First-principles data

Compound & Symmetry & Case & Functional & Remark & Result \\
\hline
VMoO5 (vanadyl molybdate) & - & 2D sheet, uniaxial ΔL/L_0 = -2% along the in-plane direction orthogonal to a shortest lattice vector & PBEsol & - & DOS within ~0.2 eV of E_F 0.223 states/eV per atom; spin polarisation near the Fermi level 27.71 %; maximum local spin moment 0.346 μ_B; uniaxial stress as force per unit width (positive for tension) -0.608 N/m \\
TiNb2CN2 & P3m1, trigonal & under uniaxial strain of -1.2% in the [11-20] direction & r2SCAN & - & DOS within ~0.2 eV of E_F 0.432 states/eV per atom; strain energy 1.455 meV per atom; σ_uniaxial (tensile > 0) -4.047 GPa \\
LiCuO2 & R-3m & - & PBEsol & not the ground state; doubtful & relative energy E_rel (reference: C2/m structure) 77.48 meV per atom \\
SnWO5 & I4mm & - & PBE & - & volume 19 Å^3/atom \\
L11 NiCu & R-3m & -1.6% uniaxial strain along [1-100] & LDA & - & lattice parameter along the a axis 2.417 Å; lattice parameter c 12.09 Å; density ρ 9.848 g cm⁻³; mean NN distance 2.417 Å; shortest center-to-vertex distance in the Cu coordination polyhedron 2.417 Å; longest Cu bond length in the first coordination shell 2.461 Å \\
HfGeO4 & R-3m & on the lattice of HfZrO4 & PBE & - & mean NN distance 2.181 Å; mean distance between the germanium site and the 8 closest atoms 2.182 Å \\
LiHgC12 & P6/mmm & - & PBE & - & heat of formation -0.1 eV atom⁻¹ \\
wurtzite MgTe & P63mc & -3.6% biaxial strain in the (0001) plane & PBEsol & without LO-TO splitting & highest Γ-point phonon frequency 282 cm-1 \\